DFT results

PBE+D3(BJ) run on ordered Rb0.5K0.5Cl (P4/mmm), Sr(K), on 1 of 8 sublattice sites (remark: doubtful: the moment doesn't fit the electron count, so bands are partly filled on this k-mesh) finished: net μ_spin per cell = 0.673 μB, largest local magnetic moment (spin contribution) = 0.011 μB
PBEsol run on Ni3TeO6 (R3), Ga(Ni) (site 3 of 3), on 1 of 12 sublattice sites (remark: doubtful: the moment doesn't fit the electron count, so bands are partly filled on this k-mesh) finished: net μ_spin per cell = 5.474 μB, largest local magnetic moment (spin contribution) = 1.424 μB
rVV10 run on NaPF6 (R-3), v(Na)^0, periodic cell with 32 atoms finished: net μ_spin per cell = 1 μB, largest local magnetic moment (spin contribution) = 0.082 μB
r2SCAN run on Ca3BN3 (P4/mmm), v(N)^0 (5-fold site), periodic cell with 28 atoms (remark: doubtful) finished: net μ_spin per cell = 1 μB
PBE run on spinel ZnAl2S4, v(Zn)^0, periodic cell with 28 atoms (remark: doubtful: the moment doesn't fit the electron count, so bands are partly filled on this k-mesh) finished: net μ_spin per cell = 1.221 μB, largest local magnetic moment (spin contribution) = 0.123 μB
PBEsol run on anatase-type ZrO2 (I41/amd), v(Zr)^0, periodic cell with 30 atoms finished: net μ_spin per cell = 4.001 μB, largest local magnetic moment (spin contribution) = 0.529 μB
PBEsol run on magnesiochromite (MgCr2O4), Mn(Cr), dopant: Mn, 25% (remark: not the ground state) finished: net μ_spin per cell = 12.98 μB, largest local magnetic moment (spin contribution) = 3.683 μB
WC run on antifluorite K2O (Fm-3m), Cl(O), on 1 of 8 sublattice sites (remark: doubtful) finished: net μ_spin per cell = 0.106 μB, largest local magnetic moment (spin contribution) = 0.001 μB
PBEsol+D3(BJ) run on GaAl4P4As (Cm), neutral Al vacancy (site 1 of 4), 30-atom cell (remark: doubtful: the moment doesn't fit the electron count, so bands are partly filled on this k-mesh) finished: net μ_spin per cell = 1.448 μB, largest local magnetic moment (spin contribution) = 0.181 μB
PBE run on hafnon (HfSiO4), In(Hf), on 1 of 6 sublattice sites (remark: doubtful) finished: net μ_spin per cell = 0.353 μB, largest local magnetic moment (spin contribution) = 0.019 μB
optB88-vdW run on BN (P-6m2), v(B)^0 (site 1 of 2), periodic cell with 36 atoms (remark: doubtful: the moment doesn't fit the electron count, so bands are partly filled on this k-mesh) finished: net μ_spin per cell = 2.749 μB, largest local magnetic moment (spin contribution) = 0.606 μB
r2SCAN+rVV10 run on Li2MnN2 (P-3m1), C substituting for N, 6.25% C finished: net μ_spin per cell = 23 μB, largest local magnetic moment (spin contribution) = 2.969 μB